Simulation summary

[PBEsol] zinc-blende GeSi, hydrogen interstitial, ordered cell, defect charge +1: distance from H to Si (the nearest Si) = 1.58 Å, distance from H to Ge (the nearest Ge) = 1.70 Å, distance from H to Ge (the 2nd to 4th nearest Ge) = 3.10 Å, distance from H to Si (the 2nd to 4th nearest Si) = 3.14 Å
[PBEsol] 4H-SiC (space group P6₃mc, no. 186), substitutional hydrogen on the carbon site, 4H, C k site, +1 charge state, off-center H (remark: from a small supercell, whose images affect the defect strongly): distance from H to Si (the nearest Si among the neighbors of H and of its starting site) = 1.58 Å, distance from H to Si (the 2nd nearest Si among the neighbors of H and of its starting site) = 1.72 Å, distance from H to C (the 2 nearest C among the neighbors of H and of its starting site) = 2.49 Å, distance from H to Si (the 3rd to 4th nearest Si among the neighbors of H and of its starting site) = 2.64 Å
[PBEsol] β-Si3N4 (space group P63/m), H on N's site, 2c (on the threefold axis) N site, charge +2 (remark: its small supercell probably lowers the symmetry): distance from H to Si (the nearest Si) = 1.76 Å, distance from H to Si (the 2nd nearest Si) = 1.77 Å, distance from H to Si (the 3rd nearest Si) = 2.67 Å